DFT results

With HSE06 on r2SCAN+rVV10 geometries, we obtain for Hf0.5Zr0.5O2:(Sc,F) in the polar Pca2₁ phase, 3.12% cation-site Sc and 1.56% anion-site F (stress-free, one quasi-random Zr16Hf15ScO63F cell, uniform polarization reversal with oxygen crossing the cation planes, through Pbcm) (remark: not checked against measurements) a polarisation switching barrier of 175.1 meV per formula unit.
Calculations on ferroelectric HfO2 (space group Pca2_1) doped with lanthanum at 12.5% of the cation sites in clusters of neighboring atoms and compensated by vacancies at 3.12% of the oxygen sites (stress-free, Hf28La4O62 cell, uniform polarization reversal through the tetragonal structure) with LDA (remark: not checked against measurements; the polar phase is strongly distorted) yield a polarisation switching barrier of 8.9 meV per formula unit, a relative energy of the reversed state (initial state = 0, dopants not redistributed) of 0.2 meV per formula unit and a spontaneous polarisation along c, taken as half the switched charge of 39.1 μC cm⁻².
With PBEsol, we obtain for HfO2:(Y,P) in the polar Pca2₁ phase, on 6.25% and 6.25% of cation sites respectively (stress-free, one quasi-random Hf28Y2P2O64 cell, uniform polarization reversal with oxygen crossing the cation planes, through Pbcm) (remark: not checked against measurements) a polarisation switching barrier of 188.6 meV per formula unit, a relative energy of the reversed state (initial state = 0, dopants not redistributed) of -2.3 meV per formula unit and a spontaneous polarisation along c, taken as half the switched charge of 82.0 μC cm⁻².
With PBEsol, we obtain for ZrO2:(La,V) in the polar Pca2₁ phase, on 3.12% and 3.12% of cation sites respectively (stress-free, one quasi-random Zr30LaVO64 cell, uniform polarization reversal through the tetragonal structure) (remark: not checked against measurements) a polarisation switching barrier of 20.8 meV per formula unit, a relative energy of the reversed state (initial state = 0, dopants not redistributed) of -8.6 meV per formula unit and a spontaneous polarisation along c, taken as half the switched charge of 48.3 μC cm⁻².
Calculations on wurtzite AlN with Sr on 4.17% of the cation sites and Ti on 4.17% of the cation sites (stress-free, one quasi-random Al44Sr2Ti2N48 cell, uniform polarization reversal through the layered hexagonal structure) with r2SCAN+rVV10 (remark: not checked against measurements) yield a polarisation switching barrier of 239.9 meV per formula unit, a relative energy of the reversed state (initial state = 0, dopants not redistributed) of 8.7 meV per formula unit and a spontaneous polarisation along c, taken as half the switched charge of 130.6 μC cm⁻².
Calculations on ZrO2:(Ge,Ce) in the polar Pca2₁ phase, on 3.12% and 3.12% of cation sites respectively (stress-free, one quasi-random Zr30GeCeO64 cell, uniform polarization reversal with oxygen crossing the cation planes, through Pbcm) with r²SCAN (remark: not checked against measurements) yield a polarisation switching barrier of 148.4 meV per formula unit, a relative energy of the reversed state (initial state = 0, dopants not redistributed) of 1.2 meV per formula unit and a spontaneous polarisation along c, taken as half the switched charge of 73.7 μC cm⁻².
With LDA, we obtain for wurtzite AlN with Mg on 8.33% of the cation sites and Hf on 8.33% of the cation sites ((0001) film at 0% biaxial strain, one quasi-random Al40Mg4Hf4N48 cell, lowest unconstrained path found for polarization reversal in 48 formula units) (remark: not checked against measurements) a polarisation switching barrier of 81.9 meV per formula unit.
Calculations on Hf0.5Zr0.5O2:(Sc,W) in the polar Pca2₁ phase, on 12.5% and 6.25% of cation sites respectively (stress-free, one quasi-random Hf13Zr13Sc4W2O64 cell, uniform polarization reversal with oxygen crossing the cation planes, through Pbcm) with HSE06 on r2SCAN+rVV10 geometries (remark: not checked against measurements) yield a polarisation switching barrier of 193.4 meV per formula unit.